Computed values

According to PBEsol + dilute-defect thermodynamics, Ni2Al3 in P-3m1 (0.2 at.% excess Al) (remark: the same calculation in r2SCAN missed its lab check on diffusion in compounds) has an effective activation energy at 300 °C of diffusion by the Al vacancy, formation plus migration (along c) of 4.10 eV and an effective activation energy at 300 °C of diffusion by the Ni vacancy, formation plus migration (along c) of 3.02 eV. According to r²SCAN + dilute-defect thermodynamics, LuAl₂ in Fd3̄m (Al-rich by 0.2 at.%) (remark: this method missed its lab check on diffusion in compounds) has an effective activation energy at 300 °C of diffusion by the Al vacancy, formation plus migration of 3.11 eV, an effective activation energy at 300 °C of diffusion by the Lu vacancy, formation plus migration of 1.69 eV, an effective activation energy at 300 °C of diffusion by the Al antisite-vacancy pair, formation plus migration of 2.28 eV, an effective activation energy at 300 °C of diffusion by the Lu antisite-vacancy pair, formation plus migration of 6.59 eV, an effective activation energy at 300 °C of diffusion by the divacancy, formation plus migration of 3.60 eV and an effective activation energy at 300 °C of diffusion by the Al interstitial, formation plus migration of 3.75 eV. At the RPBE + dilute-defect thermodynamics level, NiAl₃ in Pnma (Al-rich by 0.2 at.%) (remark: the same calculation in r2SCAN missed its lab check on diffusion in compounds) shows an effective activation energy at 300 °C of diffusion by the Al vacancy, formation plus migration (along b) of 2.18 eV, an effective activation energy at 300 °C of diffusion by the Ni vacancy, formation plus migration (along b) of 2.06 eV, an effective activation energy at 300 °C of diffusion by the Al interstitial, formation plus migration (along b) of 1.95 eV and an effective activation energy at 300 °C of diffusion by the Ni interstitial, formation plus migration (along b) of 2.80 eV. At the PBEsol + dilute-defect thermodynamics level, Al₃Cu₂ in P3̄m1 (Al-rich by 0.2 at.%) (remark: the same calculation in r2SCAN missed its lab check on diffusion in compounds) shows an effective activation energy at 300 °C of diffusion by the Al vacancy, formation plus migration (in the basal plane) of 1.18 eV, an effective activation energy at 300 °C of diffusion by the Al interstitial, formation plus migration (in the basal plane) of 1.84 eV and an effective activation energy at 300 °C of diffusion by the Cu interstitial, formation plus migration (in the basal plane) of 1.54 eV. At the r²SCAN + dilute-defect thermodynamics level, AlCu in C2/m (Al-rich by 0.2 at.%, β = 125°) (remark: this method missed its lab check on diffusion in compounds) shows an effective activation energy at 300 °C of diffusion by the Al vacancy, formation plus migration (along b) of 2.01 eV, an effective activation energy at 300 °C of diffusion by the Cu vacancy, formation plus migration (along b) of 1.62 eV, an effective activation energy at 300 °C of diffusion by the Al interstitial, formation plus migration (along b) of 1.57 eV and an effective activation energy at 300 °C of diffusion by the Cu interstitial, formation plus migration (along b) of 2.14 eV. According to RPBE + dilute-defect thermodynamics, titanium trialuminide (Al₃Ti) in I4/mmm (TiAl3-type (D0_22), 0.2 at.% Ti-rich) (remark: the same calculation in r2SCAN missed its lab check on diffusion in compounds) has an effective activation energy at 300 °C of diffusion by the Al vacancy, formation plus migration (along c) of 2.95 eV, an effective activation energy at 300 °C of diffusion by the Al antisite-vacancy pair, formation plus migration (along c) of 8.57 eV, an effective activation energy at 300 °C of diffusion by the Ti antisite-vacancy pair, formation plus migration (along c) of 3.22 eV, an effective activation energy at 300 °C of diffusion by the Al interstitial, formation plus migration (along c) of 3.88 eV and an effective activation energy at 300 °C of diffusion by the Ti interstitial, formation plus migration (along c) of 4.23 eV. At the r²SCAN + dilute-defect thermodynamics level, Al3Sc in Pm-3m (0.2 at.% excess Al) (remark: this method missed its lab check on diffusion in compounds) shows an effective activation energy at 300 °C of diffusion by the Al vacancy, formation plus migration of 2.74 eV, an effective activation energy at 300 °C of diffusion by the Al antisite-vacancy pair, formation plus migration of 3.70 eV, an effective activation energy at 300 °C of diffusion by the Sc antisite-vacancy pair, formation plus migration of 6.27 eV and an effective activation energy at 300 °C of diffusion by the Sc interstitial, formation plus migration of 6.34 eV. According to RPBE + dilute-defect thermodynamics, Al3Nb in I4/mmm (0.2 at.% excess Nb, D022 structure) (remark: the same calculation in r2SCAN missed its lab check on diffusion in compounds) has an effective activation energy at 300 °C of diffusion by the Al vacancy, formation plus migration (along c) of 2.52 eV, an effective activation energy at 300 °C of diffusion by the Al antisite-vacancy pair, formation plus migration (along c) of 12.22 eV, an effective activation energy at 300 °C of diffusion by the Nb antisite-vacancy pair, formation plus migration (along c) of 2.55 eV and an effective activation energy at 300 °C of diffusion by the Al interstitial, formation plus migration (along c) of 5.58 eV. At the PBEsol + dilute-defect thermodynamics level, AuAl in P21/m (0.2 at.% excess Au, cell with β = 92°) (remark: the same calculation in r2SCAN missed its lab check on diffusion in compounds) shows an effective activation energy at 300 °C of diffusion by the Al vacancy, formation plus migration (across (100)) of 1.38 eV and an effective activation energy at 300 °C of diffusion by the Au interstitial, formation plus migration (across (100)) of 2.20 eV. At the PBEsol + dilute-defect thermodynamics level, AlCu₃ in Pmmn (0.2 at.% off stoichiometry on the Cu-rich side, lattice constants a < b) (remark: the same calculation in r2SCAN missed its lab check on diffusion in compounds) shows an effective activation energy at 300 °C of diffusion by the Al vacancy, formation plus migration (along a) of 2.29 eV, an effective activation energy at 300 °C of diffusion by the Cu vacancy, formation plus migration (along a) of 2.02 eV, an effective activation energy at 300 °C of diffusion by the Cu antisite-vacancy pair, formation plus migration (along a) of 2.08 eV and an effective activation energy at 300 °C of diffusion by the Cu interstitial, formation plus migration (along a) of 3.22 eV. According to RPBE + dilute-defect thermodynamics, HfAl in Cmcm (0.2 at.% excess Hf) (remark: the same calculation in r2SCAN missed its lab check on diffusion in compounds; a lower path may exist) has an effective activation energy at 300 °C of diffusion by the Al vacancy, formation plus migration (along b) of 6.37 eV, an effective activation energy at 300 °C of diffusion by the Hf vacancy, formation plus migration (along b) of 5.25 eV, an effective activation energy at 300 °C of diffusion by the Al antisite-vacancy pair, formation plus migration (along b) of 7.35 eV, an effective activation energy at 300 °C of diffusion by the Hf antisite-vacancy pair, formation plus migration (along b) of 3.37 eV, an effective activation energy at 300 °C of diffusion by the divacancy, formation plus migration (along b) of 6.31 eV and an effective activation energy at 300 °C of diffusion by the Hf interstitial, formation plus migration (along b) of 4.97 eV. According to r²SCAN + dilute-defect thermodynamics, Pd2Al3 in P-3m1 (0.2 at.% excess Pd) (remark: this method missed its lab check on diffusion in compounds) has an effective activation energy at 300 °C of diffusion by the Al vacancy, formation plus migration (in the basal plane) of 2.72 eV, an effective activation energy at 300 °C of diffusion by the Pd vacancy, formation plus migration (in the basal plane) of 3.78 eV, an effective activation energy at 300 °C of diffusion by the Al interstitial, formation plus migration (in the basal plane) of 2.07 eV and an effective activation energy at 300 °C of diffusion by the Pd interstitial, formation plus migration (in the basal plane) of 2.20 eV.